Computed values

1. Ru(cyclo[C(CHCH3)CHCHCHCHCH]) adsorbed on Ru(10-11): optB88-vdW//rev-vdW-DF2 (remark: the same calculation in rev-vdW-DF2 missed its lab check) E_form (ref. Ru(s), CH₄(g), H₂(g)) 5.82 eV
2. CH₃O on F-precovered Mo(110) (10.7 F/nm²), surface cell area 1.12 nm²: optB88-vdW//rev-vdW-DF2 (remark: the same calculation in rev-vdW-DF2 missed its lab check on clean surfaces; the layer has a lower arrangement that the search missed) formation energy E_f with respect to gaseous CH₄, H₂O and H₂ -0.64 eV, change in adsorbate binding energy from the clean surface (positive = weakened, negative = strengthened) -0.01 eV
3. CNH₂(ads) on Ir(111): optB88-vdW//rev-vdW-DF2 (remark: the same calculation in rev-vdW-DF2 missed its lab check) formation energy E_f with respect to gaseous CH₄, NH₃ and H₂ 0.54 eV
4. fluorine substituting for oxygen in amorphous InGaZnO₄ generated with a cooling rate of 270 K/ps, O site, original bond lengths Ga–O 1.84 Å, Zn–O 2.05 and 2.18 Å, In–O 2.14 Å, EF at the CBM, referenced to ½F₂ and ½O₂: HISS (remark: a learned potential made the glass; not checked against measurements; one site in one model) defect formation energy, q = +1 0.00 eV, defect formation energy, q = -1 1.10 eV
5. adsorbed Rh(CH₃NC(CH₃)NCH₂) on Rh(111): optB88-vdW//rev-vdW-DF2 (remark: the same calculation in rev-vdW-DF2 missed its lab check) formation energy (reference phases: Rh(s), CH₄(g), NH₃(g), H₂(g)) 4.54 eV